- GaGeIn2La6 (F222): HSE12 calculated band gap E_g 0.0 eV
- Al2Mn3Si (Cmmm), using the Mn3Al2Ge cell parameters: HSE06 calculated band gap E_g 0.0 eV
- BAlN2 (Pca21), -3% biaxial strain in the (001) plane: TPSS electron effective mass 0.51 m₀
- Co3FeNi (Pmm2): MACE-MPA-0 (machine-learned potential) (remark: not the ground state) G_Hill 77.01 GPa, modulus of elasticity (Hill average) 200.9 GPa, highest Gamma-point phonon wavenumber of the calculated cell 231.9 1/cm, Poisson's ratio (Voigt–Reuss–Hill average) 0.304, isotropic aggregate V_P 5.624 km s⁻¹, S-wave velocity of the polycrystalline material 2.982 km s⁻¹